Computed values

formula	space group	case	theory	remark	result
clean (100) surface of MgO	-	C atom (in C5H7O2; bonded to O and 2 C; one of 2 alike) of reacted acetylacetone (enol) (split into C5H7O2 (on Mg) and H (on O)), surface coverage 0.71 nm⁻²	HSE06 ΔSCF on r²SCAN+rVV10 geometries	not checked against measurements; other products may be lower; less sure, as electrons probably drifted into a level that the hole pulls down	core-level C 1s binding-energy shift (relative to C bonded to O and 2 C in gaseous Hacac, C-O 1.25 Å, C-C 1.43 to 1.50 Å) -1.73 eV
RuCp2 adsorbed on Al/Ru-terminated RuAl(110)	-	-	optB88-vdW//rev-vdW-DF2	the same calculation in rev-vdW-DF2 missed its lab check on binding energies	harmonic free energy of adsorption at 10 Pa (200 °C) 0.34 eV; harmonic free energy of adsorption at 10 Pa (300 °C) 0.59 eV; harmonic free energy of adsorption at 10 Pa (400 °C) 0.84 eV
bare Ir(111) surface	-	Co atom (in C11H10Co2O5; bonded to 4 C and Co, and to Ir of the surface) of the adsorbed product of the step CCTBA → CO* + C11H10Co2O5* (CCTBA dissociates at its Co-C bond), surface coverage 0.98 nm⁻²	PBEsol ΔSCF on r²SCAN+rVV10 geometries	not checked against measurements; the product may have lower forms; less sure for a transition metal in a compound	core-level Co 2p3/2 binding-energy shift (relative to Co bonded to 5 C and Co in gaseous CCTBA, after adding the adsorbate-free surface's work function) -2.54 eV
diamond cubic Si	Fd-3m	Sb on Si's site next to Te on Si's site, charge 0, spin 1/2, about C3v symmetry, nucleus: Si with 4 Si at 2.36 Å, 4.48 Å from the atom with the most spin, mean of 3 alike	PBEsol on HSE06 geometries	the cell is far too small for this state	net spin on the atom (in its Voronoi cell) 0.003 electrons
H interstitial in amorphous In-Si-O (In:Si = 5:1)	-	-	HSE06 (relaxed in HSE06)	a learned potential made the glass; not checked against measurements; the RPA puts such levels lower in energy	standard deviation over sites of the transition level (+1/-1, counting only the hydride at -1) 0.14 eV
zircon-type HfSiO4	-	Si–Al complex (Si_Hf–Al_Si), lowest-energy structure taken separately for each charge	r2SCAN	the pair may not be bound; not checked against measurements	transition level above valence band (-2/-3) 5.24 eV; pressure coefficient of the transition level's height above the valence band (-2/-3) 53 meV/GPa; pressure coefficient of the transition level's depth below the conduction band (-2/-3) -28 meV/GPa
alpha-Al2O3	R-3c	C on Al's site next to Mg on Al's site, charge -1, spin 1/2, about C1 symmetry, nucleus: Al with 6 O at 1.82 to 2.12 Å, 3.18 Å from the atom with the most spin	PBEsol on HSE06 geometries	the isotropic part lacks core polarization	isotropic ²⁷Al hyperfine coupling a 30.2 MHz; axial ²⁷Al hyperfine coupling b (A∥ = a + 2b) 2.17 MHz
the reaction WOCl4* → WCl4* + O* on Si-terminated tetragonal WSi2(112) precovered with 18.5 W per nm²	-	1.24 nm² cell	rev-vdW-DF2	the barrier may be far too high, as the path may not begin at the reactant's lowest pose; the saddle has no imaginary mode on a rigid slab; the layer is metastable; further bonds break past the saddle	W-O distance in the transition state (breaking bond) 2.65 Å; net Bader charge on the adsorbate in the transition state -2.00 e; zero-point correction to the forward barrier -0.01 eV
bare Si0.5Ge0.5(100), with buckled dimers (p(2×2))	-	surface Ge atom (bonded to Si and 2 Ge, and to Mo of the adsorbate; 0.5 Å below the adsorbate-free surface's top heavy atom) beside intact adsorbed MoO2Cl2, coverage 0.82 per nm²	r²SCAN on r²SCAN+rVV10 geometries	one random arrangement of the alloy; at best metastable, as a reacted form is lower	Bader charge of Ge (ground state) -0.12 e; Bader charge of Ge (with the core hole, counting its charge) -0.56 e
a-InGaZnO (In:Ga:Zn = 2:1:1)	-	H atom (neighbours In at 1.73 Å (which has 4 O); nearest O at 2.47 and 2.52 Å) at an O vacancy with one H 2.9 Å away (charge -1; as H on metal; the missing O was bonded to 2 In, 1 Ga and 1 Zn; the metals nearest to the vacant site are Ga at 1.6 Å, In at 1.9 Å, Zn at 2.3 Å, In at 2.3 Å and Zn at 3.0 Å)	HSE06 on r²SCAN geometries	such values missed their lab check, which had only other elements; a learned potential made the glass; it may ionize in a larger cell; metals trap two of the electrons, and in HSE06 such forms are almost never as stable as charge +1	quadrupole coupling C_Q of ²H 0.061 MHz; field-gradient asymmetry η 0.09
amorphous InGaO_x (In/Ga = 1/5)	-	O atom (neighbours Ga at 1.85 Å (which has 4 O), Ga at 1.91 Å (4 O), Ga at 1.96 Å (4 O); 2.23 Å from the defect) at an O vacancy (charge +2; the missing O was bonded to 3 Ga; nearest metals Ga at 1.8 Å, Ga at 2.3 Å, Ga at 2.4 Å, Ga at 2.5 Å and In at 3.5 Å), spectral broadening 1 eV, measured ZnO peak used as the energy calibration standard	r²SCAN with half a core hole	not checked against measurements; a learned potential made the glass	peak cross-section of the O K-edge absorption (1st of 3 peaks) 1.37 Mb; peak cross-section of the O K-edge absorption (2nd of 3 peaks) 0.97 Mb; peak cross-section of the O K-edge absorption (3rd of 3 peaks) 0.42 Mb
HfO2	-	recoiling O atom, monoclinic baddeleyite structure, axes a < b < c, β = 99°, bonded to 3 Hf, 192-atom cell at 0 K, kicked about 3° off [-100], 59° from pointing at a bonded neighbour, on a line that passes 1.0 Å from the Hf atom 3.4 Å ahead	r²SCAN molecular dynamics	the pseudopotentials are a few % off in the closest collision	farthest excursion of the struck atom (after a recoil of 39.1 eV) 3.16 Å; farthest excursion of the struck atom (after a recoil of 42.8 eV) 2.89 Å